First-principles data

ordered Sc0.6Al0.4N (C2/m, #12) was studied in PBEsol (remark: doubtful), where its conduction-band effective mass equals 0.31 m₀.
Within rVV10, a sheet of In2SeS (R3m) (1 layer) is found to have a conduction-band effective mass of 0.20 m₀.
Within r²SCAN, a two-dimensional crystal of As3SbSe3Te3 is found to have a conduction-band effective mass of 0.11 m₀.
Within PBE+D3(BJ), Bi2Sb2Se3Te3 (Cm, #8) (remark: doubtful: the gap is so narrow that the bands may be inverted) is found to have a conduction-band effective mass of 0.13 m₀.
Cs3BiSbBr9 (P3m1, #156) was studied in PW91, where its conduction-band effective mass equals 0.43 m₀.
Within r2SCAN+rVV10, Be3ZnSTeSe2 (Cm) is found to have a conduction-band effective mass of 0.32 m₀.
Within PBEsol, ordered Mo0.5W0.5O3 (P-1, #2) is found to have a conduction-band effective mass of 0.75 m₀.
Within PBE+D3(BJ), a sheet of Sn2SSe3 (P21/m) (1 layer) (remark: doubtful) is found to have a conduction-band effective mass of 0.33 m₀.
Within PBE, YTaO4 (P21, #4) is found to have a conduction-band effective mass of 1.41 m₀.
Mg2HgZnTe4 (C2, #5) was studied in PBEsol+D3(BJ), where its conduction-band effective mass equals 0.12 m₀.
A two-dimensional crystal of Bi2Sb2SeTe5 (Pm, #6) (1 layer thick) was studied in PBE+D3(BJ), where its conduction-band effective mass equals 0.10 m₀.
Within r²SCAN, ordered Ge0.5Si0.5O2 (C2, #5) is found to have a conduction-band effective mass of 0.61 m₀.
Within PBEsol, Sn2SiGeO8 (Pmmm, #47) is found to have a conduction-band effective mass of 0.22 m₀.
K3NaTe2O8 (P-3m1, #164) was studied in PBEsol, where its conduction-band effective mass equals 0.53 m₀.
Within PBE, BaCaW2O8 (I-4) (remark: doubtful) is found to have a conduction-band effective mass of 2.06 m₀.
Within PBE, MgCdZn2Sn2O8 (Pm) is found to have a conduction-band effective mass of 0.21 m₀.
A two-dimensional crystal of ordered SnSe1.25S0.75 (Cm, #8) (3L) was studied in LDA (remark: doubtful), where its conduction-band effective mass equals 0.32 m₀.
Within r2SCAN+D3(BJ), Cd2Zn2SeTe3 (R3m) is found to have a conduction-band effective mass of 0.10 m₀.
Within PBEsol, TiSiCO6 (P2, #3) is found to have a conduction-band effective mass of 2.46 m₀.
TiBrCl (P4/nmm, #129) was studied in TPSS (remark: doubtful), where its conduction-band effective mass equals 1.20 m₀.
Within PBE+D3(BJ), a two-dimensional crystal of Sn3S5Se (Cm, #8) (1 layer thick) (remark: doubtful) is found to have a conduction-band effective mass of 0.37 m₀.
Within PBE, BaCa3Ti4O12 (Im-3m, #229) is found to have a conduction-band effective mass of 0.57 m₀.
SnZnSe2 (R3m, #160) was studied in PBE+D3(BJ) (remark: doubtful), where its conduction-band effective mass equals 0.16 m₀.
Na3I2Br (P-6m2, #187) was studied in PBEsol, where its conduction-band effective mass equals 0.29 m₀.